hydroxyl-covered monoclinic HfO2(-111) with OH densities of 2.3 nm⁻² (terminal) and 2.3 nm⁻² (bridging), surface Hf atom (bonded to 6 O, and to Cl of the adsorbate; 1.9 Å below the adsorbate-free surface's top heavy atom; one of 2 alike) beside intact adsorbed MoOCl4, coverage 0.76 per nm² by r²SCAN ΔSCF on r²SCAN+rVV10 geometries (remark: its lab check passed, but had no case like this; partly dissociated, with a bond stretched by over 18%; a bond of the surface opens; less sure for a transition metal in a compound) -> Hf 4f7/2 core-level shift with respect to the substrate line -0.07 eV, initial-state contribution to the substrate-referenced hafnium 4f7/2 binding-energy shift -0.07 eV, Hf 4f7/2 core-level shift from the substrate line (final-state part only) 0.00 eV